First-principles data

Compound	Case	Method	Remark	Electric quadrupole coupling constant C_Q of the O-17 nucleus [MHz]
amorphous InGaZnO4 (cooled at 270 K/ps)	O atom (bonded to 2 In and 1 Zn at 1.86 to 2.10 Å), defect-free, quenched sample 8	HSE06 on r²SCAN geometries	such values missed their lab check; a learned potential made the glass	4.07